First-principles data

* chlorinated α-Al2O3(0001), with 5.1 terminal Cl and 5.1 bridging OH per nm², reaction O-H* + WF6 → O-WF5* + HF (first ligand exchange), 1.37 nm² cell: transition-state theory on RPBE//r²SCAN+rVV10 (remark: r2SCAN+rVV10 missed its lab check on barriers; a higher saddle may lie on the way; a lower path may exist; other bonds change too) log10 of the reaction rate per free site (s⁻¹) from the gas phase at 1 Torr and 100 °C -50.9, log10 of the reaction rate per free site (s⁻¹) from the gas phase at 1 Torr and 200 °C -40.0, log10 of the reaction rate per free site (s⁻¹) from the gas phase at 1 Torr and 300 °C -32.8, log10 of the reaction rate per free site (s⁻¹) from the gas phase at 1 Torr and 400 °C -27.8
* post-reaction complex of the gas-phase protolysis PtH3F3 + H2 → PtH4F2 + HF, triplet spin state: ωB97X-D3(BJ) separation of the hydrogen and fluorine atoms between which the reaction forms a bond 0.95 angstrom, MBO of the H–F bond that forms in the reaction 0.91
* elementary step Si2H6* → SiH3SiH2* + H* on NiSi2(111) (Si termination) with CO pre-adsorbed at 7.8 per nm², slab area 1.15 × 10⁻¹⁴ cm² per cell: harmonic transition-state theory on optB88-vdW//rev-vdW-DF2 (remark: the same calculation in rev-vdW-DF2 missed its lab check on clean surfaces' barriers; the surface itself rearranges; the layer rearranges into a lower form than its reference; the layer has a lower arrangement that the search missed; counts from the reactant's rearranged layer; the top may be too high, as its layer is in a higher form than the reactant's; the layer is metastable; only an estimate, as no saddle converged) log10 of the forward rate constant in s⁻¹ at 200 °C 6.4, log10 of the forward rate constant in s⁻¹ at 300 °C 7.3, log10 of the forward rate constant in s⁻¹ at 400 °C 8.0
* NH/TiN(111) (1 ML, bulk-continuation N sites), C atom (in C9H21O3Ti; bonded to H, O and 2 C; one of 3 alike) of the adsorbed product of the step N-H* + Ti(OiPr)4 → N-Ti(OiPr)3* + iPrOH, 1.08 nm⁻² coverage: PBEsol ΔSCF on r²SCAN+rVV10 geometries (remark: not checked against measurements; an idealized termination; the product may have lower forms; the hole is probably overscreened in this small cell) core-level C 1s binding-energy shift (relative to C bonded to H, O and 2 C in gaseous Ti(OiPr)4, after adding the adsorbate-free surface's work function) -1.46 eV